{"compound": "C1 (CaF2-type) CoSi₂ with Mo substituted on Co sites at the Σ11 (113)[11̄0] symmetric tilt grain boundary", "system": "solute concentration at the boundary of 1 atom/0.94 nm²", "method": "DFT (PBEsol)", "remark": "not checked against measurements", "solute binding energy at the most stable site relative to a substitutional site in bulk CoSi₂, negative if bound [eV]": -1.57}